According to a mean-field microkinetic model on r2SCAN+rVV10//rev-vdW-DF2 (worse than guessing on published processes), thermal ALD of ruthenium films on Ru(10-11) from the cyclohexadiene complex Ru(chd)(CO)3 with NH3 as the second reactant (doses: 10 Pa for 2 s then 100 Pa for 10 s, with 5 s purges, chd: 1,3-cyclohexadiene) (remark: this model missed its lab check; the precursor already loosens a ligand as it lands; the model has no sink for the precursor's carbon, so any that stays limits growth; unlimited, CVD-like growth from an endless supply of gas, with solid C favoured) has a net GPC (Ru, 100 °C) of 0.35 atoms/nm², a net GPC (Ru, 200 °C) of 300 atoms/nm², a net GPC (Ru, 300 °C) of 33000 atoms/nm² and a net GPC (Ru, 400 °C) of 120000 atoms/nm².